1. Al2WZn (space group I4/mmm): r2SCAN volume per atom 14.6 Å³ per atom
2. Ag2PSbSr2 (space group Amm2): r2SCAN+D4 density of electronic states g(E) within roughly 0.4 eV on either side of the Fermi level 0.056 states/eV per atom
3. Pd3In (space group Pm-3m): LDA wavenumber of the lowest-lying optical phonon at the Brillouin zone centre (negative if imaginary) 128.6 1/cm
4. Ag3Al2GaO6 (space group C2/m): vdW-DF2 calculated energy band gap 1.02 eV
5. Ga4LuTi2 (space group I4/mmm), [001] axis strained uniaxially by +3.6%: HSE06 density of electronic states g(E) within roughly 0.2 eV on either side of the Fermi level 0.531 states/eV per atom
6. C2MoSi (space group P3m1): PBEsol (remark: without LO-TO splitting) top zone-centre optical mode 804 1/cm
7. Al5P4Sb (space group I-4): PBEsol second-order elastic constant C13 59.74 GPa, second-order elastic constant C33 116.5 GPa, second-order elastic constant C44 53.92 GPa, Poisson's ratio νH in the Hill approximation 0.275, estimated Vickers hardness (empirical correlation) 6.270 GPa, longitudinal wave velocity of the polycrystalline aggregate 6.819 km/s
8. TiWS2Se2 (space group Cm): r2SCAN+rVV10 formation energy per atom -0.99 eV per atom